{"compound": "SrAl2Ga2", "space_group": "I4/mmm", "method": "DFT (PBE)", "remark": "doubtful", "SrAl4–SrGa4 mixing energy (I4/mmm endmembers as reference) [meV atom⁻¹]": -32.18}